Calculations on the reaction Ir(EtCp)(CO)2* → Ir(EtCp)(CO)* + CO* on Ir(111) precovered with 5.6 CO per nm² (simulation cell of 1.61 nm² in the surface plane) with optB88-vdW//rev-vdW-DF2 (remark: the same calculation in rev-vdW-DF2 missed its lab check on clean surfaces' barriers; any barrier to entering the layer is left out) yield an energy of the transition state relative to the gas-phase reactant of -2.62 eV.
Calculations on the reaction Rh(acac)(cod)* → Rh(acac)* + cod* on Rh(111) precovered with 5.7 NH per nm² (1.57 nm² cell, acac: acetylacetonate, cod: 1,5-cyclooctadiene) with rev-vdW-DF2 (remark: this method missed its lab check on clean surfaces' barriers; any barrier to entering the layer is left out; only an estimate, as no saddle converged) yield an energy of the transition state relative to the gas-phase reactant of 0.72 eV.
Calculations on the reaction CH3CH2OH* → CH3CH2O* + H* on Ru(0001) precovered with 2.5 acac per nm² (1.59 nm² cell, acac: acetylacetonate) with RPBE//rev-vdW-DF2 (remark: the barrier may be too high, as the path starts above the reactants' lowest state; any barrier to entering the layer is left out) yield an energy of the transition state relative to the gas-phase reactant of 1.00 eV.
With RPBE//rev-vdW-DF2, we obtain for CH3CH2I(a) → CH2CH2I(a) + H(a) on the Mo(110) surface with a preadsorbed iodine density of 5.3 atoms/nm² (simulation cell of 1.12 nm² in the surface plane) (remark: the barrier may be too high, as the path starts above the reactants' lowest state; any barrier to entering the layer is left out; the saddle is mainly another motion than the bond's breaking; further bonds break past the saddle) an energy of the transition state relative to the gas-phase reactant of 1.19 eV.